DFT results

ionizing electron–TiCl₃(NCO) collision in the gas phase that yields the TiCl₃ cation, a neutral NCO fragment and 2 free electrons by PBE0-D3(BJ)//ωB97X-D3(BJ) (remark: not checked against measurements) → thermochemical threshold Eth(0 K) 12.95 eV
ScCl₃ adsorbate on the Al/Sc-terminated Al₃Sc(111) slab with a pre-existing Sc adlayer of 10.3 atoms nm⁻², A = 1.16 nm² by rev-vdW-DF2 (remark: it may split as it lands) → shortest bond from adsorbate Sc to surface Sc 2.90 Å, smallest bond length between Cl of the adsorbate and Sc of the surface 2.48 Å, internal Sc-Cl bond length of the adsorbate 2.49 Å
Os3Sn7 [Im-3m], r2SCAN structure by HSE06 + Boltzmann transport with a constant mean free path (remark: the same calculation in r2SCAN missed its lab check) → 1/(e·abs(mean RH)) at 295 K 0.701 ×10²² cm⁻³, μ_Hall/ℓ (T = 295 K, MFP ℓ in nm) 3.74 cm² V⁻¹ s⁻¹
Ge–F bond cleavage in [GeF₄–F]⁻ via acid hydrolysis with aqueous H₃O⁺, microsolvated by 3 extra waters, 1 mol/L etchant, associative route by PBE0-D3(BJ)/SMD//B3LYP-D4 (remark: this method missed its lab check; the change with temperature is unreliable) → log₁₀(k_TST/s⁻¹) per bond (80 °C, [etchant] = 1 M) 2.8, log₁₀(k_TST/s⁻¹) per bond (160 °C, [etchant] = 1 M) 2.8
removal of one neutral oxygen atom from GeO(OH)₂⁺ in vacuum to leave Ge(OH)₂⁺ by ωB97M-V//ωB97X-D3(BJ) (remark: not checked against measurements) → dissociation energy at 0 K 2.89 eV
formation of 2 H* from H₂* on Ru(0001) carrying 1.3 EtCp groups/nm², A = 1.59 nm² by r2SCAN+rVV10//rev-vdW-DF2 (remark: not checked against measurements; an adsorbed state may be short-lived) → energy of reaction with all species adsorbed separately -0.76 eV
clean W(110), reaction [C8H18O3P]H* + HfCp(NMe2)3 → [C8H18O3P]Hf(C5H5)(NMe2)2* + HNMe2 (HfCp(NMe2)3 = (cyclopentadienyl)tris(dimethylamido)hafnium) at a full inhibitor layer of octylphosphonic acid (bound by OctPO3H2 → PC8H18O3* + ½ H2; 5.4 per nm²), lateral cell area 1.48 nm², under 10 Pa of gas by transition-state theory on r2SCAN+rVV10 (remark: not checked against measurements; from a constrained structure, not a true saddle; the final products' energy is unknown; with estimated vibrations) → log10 of the site-normalized net reaction rate in s⁻¹ at 150 °C, with competing channels neglected -112.6, log10 of the site-normalized net reaction rate in s⁻¹ at 250 °C, with competing channels neglected -92.5, log10 of the site-normalized net reaction rate in s⁻¹ at 350 °C, with competing channels neglected -78.7
monoclinic ZrO2 [P21/c], Sn on Zr's site, charge +1, spin 1/2, about C1 symmetry, nucleus: Zr with 7 O at 2.04 to 2.25 Å, 2.22 Å from the atom with the most spin by HSE06 (remark: the isotropic part is numerically unsure by about 3 MHz; the isotropic part lacks core polarization) → zirconium-91 principal hyperfine coupling (smallest in magnitude) 9.24 MHz, ⁹¹Zr principal hyperfine coupling constant of intermediate magnitude 10.1 MHz, zirconium-91 principal hyperfine coupling (largest in magnitude) 11.2 MHz
bare Al(111) by r2SCAN+rVV10 → work function φ 4.17 eV
clean (100) face of TiN versus amorphous Si₃N₄ carrying 4.3 NH₂ and 4.3 NH groups per square nanometer, initial uptake of (1-ethyl-1,4-cyclohexadiene)(ethylbenzene)ruthenium after the inhibitor butanethiol (100 Pa; a full layer wherever it stays), precursor pressure of 10 Pa by transition-state theory on r2SCAN+rVV10 (no better than guessing on published processes) (remark: this method missed its lab check on sticking probabilities; first steps on ideal surfaces, not a film's selectivity; one patch of a glass that a learned potential made; the slab has a lower form; this approach missed its lab check on selectivity; uptake on Si3N4 is rough; uptake on TiN(100) may be too low) → log₁₀ of the uptake-rate ratio of TiN(100) to Si₃N₄ at 250 °C -48.4, log₁₀ of the uptake-rate ratio of TiN(100) to Si₃N₄ at 350 °C -41.1
amorphous Ga-Zn-O with Ga:Zn = 1:2, O atom (bonded to 1 Ga and 3 Zn; 3.43 Å from the defect) at an O vacancy (charge 0; the missing O was bonded to 1 Ga and 2 Zn; nearest metals Ga at 1.5 Å, Zn at 1.6 Å, Zn at 2.0 Å, Ga at 3.1 Å and Zn at 3.6 Å) by r2SCAN (remark: such values missed their lab check; a learned potential made the glass) → oxygen-17 quadrupolar coupling C_Q -1.76 MHz, electric-field-gradient (EFG) asymmetry η 0.89
H₂O adsorption on the bare tetragonal-phase SrTiO₃(001) slab, SrO termination, associative (non-dissociative) adsorption at 0.83 nm⁻² by RPBE-D3//r2SCAN+rVV10 (remark: the real surface's reconstruction is left out; at best metastable, as a reacted form is lower in r2SCAN+rVV10) → adsorption energy (negative if bound) -0.90 eV
La in place of Hf paired with a vacancy of O at the 180° domain wall on (100) in polar orthorhombic (Pca21) HfO2, with the tetragonal pattern reversed and the polar layers in register, charge +1, defect at (0, 0, 0) and (-0.25, -0.25, -0.25) of the non-polar parent's cell, 3-fold O site, one defect per 51 Å² of wall, wall moving with oxygen crossing the cation plane by r2SCAN+rVV10 (remark: not checked against measurements) → total barrier to moving the same area of domain wall with no defect present 0.097 eV
F_i in a-In-Ga-Zn-O (In:Ga:Zn = 2:1:3), site of a twofold-coordinated fluoride anion at charge -1, F–Ga distances of 1.89 and 2.12 Å, Fermi energy at the conduction band edge, with respect to ½F₂ by HSE06 (relaxed in HSE06) (remark: a learned potential made the glass; not checked against measurements; one site in one model) → formation energy of the defect in the -1 charge state -2.98 eV
Si₃₂P₄O₇₄ supercell representing PSG with Si/P = 8, reaction Si-O + HBr → Si-Br + H-O of one molecule with one Si-O bond, transition state for one 1.63 Å Si–O bond chosen for a low TS energy, attacked Si bonded to 4 O, leaving O bonded to 2 Si with a bond angle of 126° by r2SCAN+rVV10 (remark: the glass is a bond-switching model; the attacked bond doesn't fully break) → Si–O distance (attacked atom to leaving atom) 1.78 Å, distance between the attacked Si and the Br of the molecule 2.87 Å, separation of the migrating hydrogen from the molecule-derived bromine 1.88 Å, distance between the leaving O and the transferred H 1.06 Å
the gas-phase reaction Al(C2H5)2Cp → Al(C2H5)Cp + C2H5 by PBE0-D3(BJ) (remark: not checked against measurements) → 298 K enthalpy of reaction 284.2 kJ/mol, ΔS_rxn (298 K, 1 bar) 193 J/(mol K)
polar orthorhombic (Pca21) ZrO₂ with Ba on 6.25% of the cation sites and compensating vacancies on 3.12% of the O sites, (001) film, +2% biaxial strain, Zr₃₀Ba₂O₆₂ SQS cell, single domain, axis 1 = long axis, axis 3 ∥ P (fluorite reference) by r2SCAN+rVV10 → clamped-ion piezoelectric constant e33 0.53 C m⁻², internal-strain term of e33 -2.93 C m⁻², elastic constant C33 without internal-strain relaxation 379 GPa
InGaZnO₄ (amorphous), O atom (bonded to 2 In, 1 Ga and 1 Zn; 3.39 Å from the defect) at interstitial H (charge -1; as a hydroxyl; nearest metals Zn at 2.5 Å, Ga at 2.6 Å, Ga at 2.6 Å, Zn at 2.7 Å and In at 3.0 Å) by HSE06 on r2SCAN geometries (remark: such values missed their lab check; a learned potential made the glass; it may ionize in a larger cell; metals trap two of the electrons, and in HSE06 such forms are almost never as stable as charge +1; includes a lasting rearrangement of the glass; the sign means little, as η is near 1) → oxygen-17 quadrupolar coupling C_Q 3.42 MHz
the Σ9 (221)[1-10] symmetric tilt grain boundary in bcc Mo by PBEsol (remark: not checked against measurements) → work of separation into two free surfaces 4.64 J m⁻²
gas-phase reaction CuCp(PMe3) → CuCp + PMe3 by a collision-limit estimate on ωB97M-V//PBE0-D3(BJ) (remark: not checked against measurements; unsure, as CCSD(T) disagrees) → log10(k∞,max/s⁻¹) at 200 °C -4.0, log10(k∞,max/s⁻¹) at 300 °C 0.0, log10(k∞,max/s⁻¹) at 400 °C 2.8
formation of the F⁺ fragment ion from gaseous SiF₃(O₂CH)⁺ by neutral loss of SiF₂(O₂CH) by ωB97M-V//ωB97X-D3(BJ) (remark: not checked against measurements) → dissociation energy at 0 K 12.95 eV
appearance of O⁺ from gas-phase IO under electron impact (co-products: I + 2 e⁻) by ωB97M-V//ωB97X-D3(BJ) (remark: not checked against measurements) → thermochemical threshold Eth(0 K) 15.94 eV
Si0.5Ge0.5(100), with OH on each dimer's Si and H on its Ge, on alternate sides of the row, reaction O-H* + MoO2Cl2 → O-MoO2Cl* + HCl (first ligand exchange), surface supercell of 1.22 nm² by transition-state theory on HSE06-D3(BJ)//r2SCAN+rVV10 with a ωB97M-V cluster correction (remark: r2SCAN+rVV10 missed its lab check on barriers; one random arrangement of the alloy) → log10 of the number of barrier crossings per second per free site from the gas at 1 Torr, 200 °C 3.6, log10 of the number of barrier crossings per second per free site from the gas at 1 Torr, 300 °C 3.1, log10 of the number of barrier crossings per second per free site from the gas at 1 Torr, 400 °C 2.7, log10 of the rate coefficient in s⁻¹ for crossing the barrier out of the adsorbed state at 100 °C 4.0, log10 of the rate coefficient in s⁻¹ for crossing the barrier out of the adsorbed state at 200 °C 5.8, log10 of the rate coefficient in s⁻¹ for crossing the barrier out of the adsorbed state at 300 °C 7.0
CaAg2Ge2 [I4/mmm], averaged over orientations, single crystal with fully diffuse surfaces by RPBE + a Boltzmann size-effect model (remark: not checked against measurements; its bulk resistivity comes from a calculation that missed its lab check) → 295 K resistivity of a 5 nm-thick film 31.1 micro-ohm cm, 295 K resistivity of a 10 nm-thick film 23.2 micro-ohm cm, 295 K resistivity of a 20 nm-thick film 18.9 micro-ohm cm, 295 K resistivity of a 50 nm-thick film 16.3 micro-ohm cm